Crystal	System	Method	Remark	Carbon-13 contact hyperfine coupling [MHz]	Dipolar ¹³C hyperfine coupling constant T (A∥ = a_iso + 2T) [MHz]
cubic diamond (C)	(Ge_C–S_C) defect complex, charge -1, spin 1/2, about Cs symmetry, nucleus: C with 4 C at 1.51 to 1.55 Å, 5.3 Å from the atom with the most spin, mean of 2 alike	r²SCAN on HSE06 geometries	in a test radical the isotropic part was over 25% off the all-electron value	19.5	1.05